Computed values

ScPdGa in Pnma, orthorhombic, (100) facet, terminated by Ga over Pd; DFT (r2SCAN); workfunction 4.52 eV
Si2BAs in I-42d, tetragonal, (001) facet, terminated by BAs over 2 Si; DFT (r2SCAN); workfunction 5.26 eV
Dy3Cu4Sn4 in Immm, orthorhombic, (100) facet, terminated by Dy3Cu4Sn4 over Dy3Cu4Sn4; DFT (r2SCAN); workfunction 4.07 eV
Nb5Ge in Cmmm, (110) surface, ending in Ge over Nb; DFT (r2SCAN); workfunction 4.55 eV
Ag2MnAlSe4 in I-4, tetragonal, (110) facet, terminated by half a plane of Se over AgAl; r2SCAN+rVV10; workfunction 5.74 eV
Ti3WIr2 in Cmmm, orthorhombic, (130) facet, terminated by 2 Ti (out of 3 Ti) over WIr2; DFT (r2SCAN); workfunction 3.14 eV
Pt2CuZn in I4/mmm, tetragonal, (101) facet, terminated by half a plane of Pt over Zn; DFT (r2SCAN); workfunction 4.79 eV
ordered Ge0.25Si0.75 in P-4m2, tetragonal, (100) facet, terminated by 2 Si over GeSi; DFT (r2SCAN); workfunction 5.14 eV
AgIn2AsSe2 in I-4m2, tetragonal, (101) facet, terminated by In over As; r2SCAN+rVV10; workfunction 3.55 eV
Ca3La2Si4 in P21/c, (100) surface, ending in Si over La; DFT (r2SCAN); workfunction 4.42 eV
VB3 in R-3m, (10-14) surface, ending in B over V, B and B; DFT (r2SCAN); workfunction 5.26 eV
MoRu6Al5 in Immm, (001) surface, ending in Ru2Al2 over MoRu2Al; DFT (r2SCAN); workfunction 4.69 eV
YSc in Pmma, (101) surface, ending in Y over Y; DFT (r2SCAN); workfunction 3.05 eV
Cr3Co in Pm-3n, cubic, (110) facet, terminated by half a plane of Cr over Cr and Co; DFT (r2SCAN); workfunction 3.81 eV
La4SnBi2 in I-42d, (001) surface, ending in half a plane of La over Sn; r2SCAN+rVV10; workfunction 2.78 eV
TiCr3Al2C2 in P3m1, trigonal, (10-10) facet, terminated by Al (out of TiCrAl) over 2 Cr (out of Cr2Al) and 2 C; DFT (r2SCAN); workfunction 4.39 eV
SrLa3Cr4O12 in Cm, monoclinic, (11-1) facet, terminated by La2O4 over 2 Cr; DFT (r2SCAN); workfunction 2.52 eV
LaPt2Sn2 in P21/m, monoclinic, (100) facet, terminated by Sn over PtSn; DFT (r2SCAN); workfunction 4.14 eV
YCr6Ge6 in Amm2, (010) surface, ending in YCr2Ge2 over 2 Ge; DFT (r2SCAN); workfunction 3.91 eV
Ag2CuSnSe4 in I-4, tetragonal, (110) facet, terminated by half a plane of Se over AgSn; r2SCAN+rVV10; workfunction 5.26 eV
Mg4Rh7P6 in Im-3m, (111) surface, ending in 3 P over Mg4Rh6; DFT (r2SCAN); workfunction 4.44 eV
L12 TiAl3 in Pm-3m, (111) surface, ending in TiAl3 over TiAl3; DFT (r2SCAN); workfunction 4.42 eV
Mg2MoB6 in P6/mmm, hexagonal, (0001) facet, terminated by 6 B over Mg2Mo; DFT (r2SCAN); workfunction 6.54 eV
Nb7Co6 in R-3m, (10-11) surface, ending in Nb over 2 Co; DFT (r2SCAN); workfunction 4.13 eV